(100)-oriented double perovskite WMgSr₂O₆ surface in I4/m, 5.6 Å thick film | LDA (remark: doubtful: it includes the strain energy of another functional's geometry) | surface formation energy 1.4 J/m²
(11-20)-oriented AuLuGe surface in P6₃mc, 6.5 Å thick film | r2SCAN (remark: doubtful: it includes the strain energy of another functional's geometry) | surface formation energy 1.4 J/m²
(010)-oriented NbW surface in Cmmm, 4.6 Å thick film | PBE | surface formation energy 2.7 J/m²
CsAgCl2 in Cmcm, (001) surface, 5.8 Å film | PBE+D4 (remark: doubtful: it includes the strain energy of another functional's geometry) | surface formation energy 0.2 J/m²
(11-20)-oriented ordered Ta₀.₅Nb₀.₅C surface in P-6m2, 4.5 Å thick film | SevenNet-0 (machine-learned potential) | surface formation energy 2.4 J/m²
(001)-oriented SnZnO₃ surface in C2/m, 5.9 Å thick film | PBE | surface formation energy 0.6 J/m²
(110)-oriented SnAuNi₂ surface in Fm-3m, 4.3 Å thick film | PBE (remark: doubtful: it includes the strain energy of another functional's geometry) | surface formation energy 0.9 J/m²
(111)-oriented Al₃Rh surface in Pm-3m, 8.9 Å thick film | PBE (remark: doubtful: it includes the strain energy of another functional's geometry) | surface formation energy 0.7 J/m²